With r2SCAN, we obtain for the (001) surface of NbIrGe (space group Pnma) (ending in Nb over Ge) a perpendicular relaxation of the outermost niobium atoms away from the slab's central plane of -0.25 Å.
Calculations on the CoZr$_3$ (001) surface (space group Cmcm) (outermost layer Zr, subsurface ZrCo) with r2SCAN yield a perpendicular relaxation of the outermost zirconium atoms away from the slab's central plane of -0.35 Å.
Calculations on the Co$_4$YB$_4$ (101) surface (space group P4$_2$/nmc) (outermost layer a half layer of Y$_2$B$_2$, subsurface Co) with r2SCAN yield a perpendicular relaxation of the outermost yttrium atoms away from the slab's central plane of 0.06 Å and a perpendicular relaxation of the outermost boron atoms away from the slab's central plane of -0.23 Å.
With r2SCAN, we obtain for the Cu$_4$TlS$_3$ (102) surface (space group P4/mmm) (outermost layer Cu, subsurface Cu and S) a perpendicular relaxation of the outermost copper atoms away from the slab's central plane of -0.78 Å.
Calculations on the (100) surface of Ni3P (space group I-4) (ending in Ni over P) with r2SCAN yield a perpendicular relaxation of the outermost nickel atoms away from the slab's central plane of -0.18 Å.
With r2SCAN, we obtain for the (01-12) surface of α-Al2O3 (space group R-3c) (ending in O over Al) a perpendicular relaxation of the outermost oxygen atoms away from the slab's central plane of -0.05 Å.
Calculations on a (10-10) slab of dimolybdenum nitride (Mo$_2$N) (space group P6$_3$/mmc) (outermost layer Mo$_2$N, subsurface Mo$_2$N) with r2SCAN yield a perpendicular relaxation of the outermost molybdenum atoms away from the slab's central plane of -0.15 Å and a perpendicular relaxation of the outermost nitrogen atoms away from the slab's central plane of -0.16 Å.
With r2SCAN, we obtain for the ordered Mg$_{0.25}$Cd$_{0.25}$Zn$_{0.5}$O (102) surface (space group I-42m) (outermost layer O, subsurface MgCdZn$_2$O$_2$) a perpendicular relaxation of the outermost oxygen atoms away from the slab's central plane of -0.04 Å.
Calculations on the Sn$_4$Ni$_3$ (100) surface (space group C2/m) (outermost layer a half layer of Ni, subsurface Sn) with r2SCAN yield a perpendicular relaxation of the outermost nickel atoms away from the slab's central plane of -0.35 Å.
With r2SCAN, we obtain for the (10-1) surface of Li3NbO4 (space group P2/c) (ending in Li3NbO4 over Li3NbO4) a perpendicular relaxation of the outermost niobium atoms away from the slab's central plane of -0.06 Å.
With r2SCAN, we obtain for the (110) surface of Al2SiO (space group I-42d) (ending in Al over SiO) a perpendicular relaxation of the outermost aluminum atoms away from the slab's central plane of -0.48 Å.
Calculations on the SnYb$_2$ (10-10) surface (space group P6$_3$/mmc) (outermost layer a half layer of Yb, subsurface YbSn) with r2SCAN yield a perpendicular relaxation of the outermost ytterbium atoms away from the slab's central plane of -0.35 Å.